{"formula": "MnNiAs", "sg": "#189", "xc": "r2SCAN", "elastic shear modulus [GPa]": 51.4, "elastic modulus (E) [GPa]": 135, "Poisson's ratio": 0.31, "D_calc [g/cc]": 7.63, "B [GPa]": 118, "Ranganathan–Ostoja-Starzewski anisotropy index": 0.19}
{"formula": "Mg₃Au₅", "sg": "#123", "xc": "r2SCAN", "unscreened free-carrier plasma energy ħω_p [eV]": 7.32, "LSPR quality factor −ε′/ε″ (λ = 633 nm)": 2.0, "total solar absorptance of an opaque surface [%]": 20, "daylight transmittance of a 10 nm film [%]": 37, "spectral extent of optical hyperbolicity [eV]": 0.00, "⟨ε_2^inter⟩ (800–2500 nm)": 38}
{"formula": "CsRbZn2Sb2", "sg": "P-3m1", "xc": "r2SCAN+rVV10", "principal component of the electric field gradient at the antimony site [×10²¹ V/m²]": -12.1, "EFG asymmetry (Sb)": 0.00, "magnitude of the Sb quadrupole coupling constant [MHz]": 159, "maximum antimony nuclear quadrupole resonance (NQR) frequency [MHz]": 47.7}
{"formula": "Ag₃Au₆Zn", "sg": "#11", "xc": "r2SCAN", "average volume per atom [A^3/atom]": 17.1}
{"formula": "Zr3TiCu2", "sg": "P4mm", "xc": "r2SCAN", "imaginary part of the interband dielectric function at 0.5 eV": 65, "imaginary part of the interband dielectric function at 0.75 eV": 52, "imaginary part of the interband dielectric function at 1 eV": 42, "imaginary part of the interband dielectric function at 1.25 eV": 35, "imaginary part of the interband dielectric function at 1.5 eV": 33, "imaginary part of the interband dielectric function at 2 eV": 23}
{"formula": "C₁₂H₁₂Cu₂N₈", "sg": "#14", "xc": "r2SCAN+rVV10", "principal component of the electric field gradient at the copper site [×10²¹ V/m²]": 14.0, "EFG asymmetry (Cu)": 0.03, "magnitude of the Cu quadrupole coupling constant [MHz]": 74.6, "maximum copper nuclear quadrupole resonance (NQR) frequency [MHz]": 37.3}
{"formula": "La3Se2S", "sg": "Immm", "xc": "r2SCAN+rVV10", "minimum lanthanum–sulfur bond distance d_min [Å]": 2.93, "minimum lanthanum–selenium bond distance d_min [Å]": 3.01}
{"formula": "Sc₂CoSi₂", "sg": "#12", "xc": "r2SCAN", "Co magnetic moment [μB]": 0.65}
{"formula": "ZrCo₃B₂", "sg": "#191", "xc": "r2SCAN", "formation enthalpy [eV/atom]": -0.47}
{"formula": "MgHfRuRh", "sg": "F-43m", "xc": "r2SCAN", "N(E_F) with SOC [per eV per atom]": 0.56, "cohesive energy including spin-orbit coupling [eV/atom]": 5.43}
{"formula": "HfSiTe", "sg": "P4/nmm", "xc": "r2SCAN+rVV10", "d_NN(Si–Si) [Å]": 2.58, "minimum hafnium–silicon bond distance d_min [Å]": 2.77, "minimum hafnium–tellurium bond distance d_min [Å]": 2.92}
{"formula": "SrPdCuSn₂", "sg": "#119", "xc": "r2SCAN", "calculated band-gap energy [eV]": 0.00}
{"formula": "NpOBr", "sg": "#166", "xc": "r2SCAN+rVV10", "conduction-band effective mass parallel to the ab plane [m_e]": 1.0}
{"formula": "(NH₄)₂PdCl₆", "sg": "#14", "xc": "r2SCAN+SOC", "band gap E_g including spin-orbit coupling (r2SCAN) [eV]": 1.28}
{"formula": "Rb₂MgSnTe₄", "sg": "#121", "xc": "r2SCAN+rVV10", "occupied Te 5s band centre relative to the VBM [eV]": -10.05, "Te 5p electron count per atom (filled states)": 4.8, "occupied Te 5p band centre relative to the VBM [eV]": -1.35}
{"formula": "LaYCu4", "sg": "Immm", "xc": "r2SCAN", "principal component of the electric field gradient at the lanthanum site [×10²¹ V/m²]": -2.04, "EFG asymmetry (La)": 0.05, "magnitude of the La quadrupole coupling constant [MHz]": 10.2, "maximum lanthanum nuclear quadrupole resonance (NQR) frequency [MHz]": 2.18, "principal component of the electric field gradient at the yttrium site [×10²¹ V/m²]": -1.17, "EFG asymmetry (Y)": 0.43}